Crystal; Space group; Method; Result
orthorhombic Tb3Ag3Ga8; No. 71; r2SCAN; resistivity times mean free path along worst axis 48.9 ×10⁻¹⁶ Ω m²
monoclinic Rb3PaNp2Se6; No. 12; r²SCAN+rVV10; states at the Fermi level 0.45 per eV per atom
trigonal Ba3MnSb2O9; No. 164; r²SCAN+U; formation energy -2.48 eV/atom
orthorhombic NaScB14; No. 74; r2SCAN; "electrons per atom (filled shells, Sc 3d) 1.9; band centre from the valence band top (filled shells, Sc 3d) -3.81 eV; electrons per atom (filled shells, B 2p) 2.4; band centre from the valence band top (filled shells, B 2p) -4.86 eV"
orthorhombic BiAs3; No. 25; r²SCAN+rVV10; "electrons per atom (filled shells, As 4p) 3.3; band centre from the Fermi level (filled shells, As 4p) -3.35 eV"
tetragonal MgNiBi; No. 129; r2SCAN; states at Fermi level with spin-orbit coupling 0.48 per eV per atom
NaGaGe2O6 clinopyroxene; -; HSE06; theoretical band gap 4.80 eV
monoclinic Hf5TiC5; No. 12; r2SCAN; "nearest neighbours (Hf–C) 2.22 Å; nearest neighbours (Ti–C) 2.28 Å"
tetragonal U2Ni2In; No. 127; r2SCAN; "electrons per atom (filled shells, U 6d) 2.9; band centre from the Fermi level (filled shells, U 6d) -2.56 eV; electrons per atom (filled shells, U 5f) 2.9; band centre from the Fermi level (filled shells, U 5f) -0.70 eV; electrons per atom (filled shells, Ni 3d) 8.7; band centre from the Fermi level (filled shells, Ni 3d) -2.33 eV"
SrIrP; P213; r2SCAN; "shear modulus 35.4 GPa; Young's modulus 95.9 GPa; Poisson ratio 0.35; density 8.09 g/cm³; hydrostatic bulk modulus 108 GPa; universal anisotropy index 0.58"
monoclinic Ag3In(PO4)2; No. 12; r2SCAN; "field gradient Vzz (In) 3.82 ×10²¹ V/m²; field gradient's asymmetry (In) 0.16; quadrupole coupling size (In) 71.3 MHz; highest NQR line (In) 11.9 MHz; field gradient Vzz (P) -0.82 ×10²¹ V/m²; field gradient's asymmetry (P) 0.96"
epsilon-silver vanadium oxide; -; r2SCAN; electron effective mass 1.90 m_e
Ir4Cu2B3; Amm2; r2SCAN; "interband ε2 (3 eV) 17; interband ε2 (5 eV) 9.9"
tetragonal SrPd4Si4; No. 137; r2SCAN; "plasma frequency 3.65 eV; rms Fermi velocity 5.26 ×10⁵ m/s; resistivity times mean free path 21.3 ×10⁻¹⁶ Ω m²; lowest plasma frequency 3.47 eV; highest plasma frequency 3.99 eV; resistivity times mean free path along best axis 18.5 ×10⁻¹⁶ Ω m²"
tetragonal Y2Cu3Zn5; No. 115; r2SCAN; "colour CIELAB (L*) 87; colour CIELAB (a*) -1; colour CIELAB (b*) 23; colour CIELAB (C*) 23"
monoclinic Ta2Mo9; No. 12; r2SCAN; theoretical band gap 0.00 eV
triclinic C14H16N6NiO4S2; No. 2; r²SCAN+rVV10; hole mass (at 4° from a) 12 m_e
CoPd5; Cmmm; r2SCAN; "log moment slope with log volume 0.23; hydrostatic bulk modulus 180 GPa"
cubic SrFeAl3; No. 221; r²SCAN + spin-orbit coupling; orbital moments (spins along a, Fe) 0.016 μB
Fe4Ta2O9; Cc; r²SCAN+U shifted to the HSE06 gap; "refractive index at 589 nm (along c) 2.16; refractive index at 589 nm (along a) 2.24; refractive index at 589 nm (along b) 2.25"
Nb6IrAu; Pm-3; r2SCAN; "electrons per atom (filled shells, Nb 4d) 4.2; band centre from the Fermi level (filled shells, Nb 4d) -2.28 eV; electrons per atom (filled shells, Ir 5d) 7.8; band centre from the Fermi level (filled shells, Ir 5d) -3.60 eV; electrons per atom (filled shells, Au 5d) 9.4; band centre from the Fermi level (filled shells, Au 5d) -5.79 eV"
hexagonal ScNi2Sn; No. 194; r2SCAN; states at the Fermi level 0.33 per eV per atom
hexagonal Ho5Rh3; No. 193; r2SCAN; "mean Bader charge (Ho) 1.26 e; mean Bader charge (Rh) -2.11 e"
trigonal UPd2P2; No. 164; r2SCAN; formation energy -0.89 eV/atom
tetragonal CoTaNbO6; No. 102; r²SCAN+U; "mean Bader charge (Co) 1.47 e; mean Bader charge (Ta) 3.05 e; mean Bader charge (Nb) 2.92 e; mean Bader charge (O) -1.24 e"
orthorhombic La3TeO7; No. 63; r2SCAN; states at Fermi level with spin-orbit coupling 0.11 per eV per atom
tetragonal GdRuSi; No. 129; r2SCAN; "elastic constant (C11) 217 GPa; elastic constant (C12) 78.6 GPa; elastic constant (C13) 56.9 GPa; elastic constant (C33) 123 GPa; elastic constant (C44) 44.9 GPa; elastic constant (C66) 109 GPa"
triclinic Ca2WN3; No. 2; r2SCAN; r2SCAN gap without the coupling 1.16 eV
hexagonal Y3Mg3Rh2Ir; No. 189; r2SCAN; "absorption of a small sphere in water (400 to 700 nm) 16 μm²/μm³; absorption of a small sphere in water (700 to 1350 nm) 4.5 μm²/μm³"
triclinic C2H4N8O6; No. 2; HSE06; "theoretical least direct gap 4.36 eV; theoretical band gap with spin-orbit coupling 4.31 eV"
La2Pd2In; Cmmm; r2SCAN; "nearest neighbours (Pd–Pd) 2.83 Å; nearest neighbours (Pd–In) 2.90 Å; nearest neighbours (La–Pd) 3.00 Å"
trigonal TlInPaCl6; No. 163; r²SCAN+rVV10; "distance to the next valence band of its spin 0.00 eV; distance to the valence top of the other spin 1.74 eV"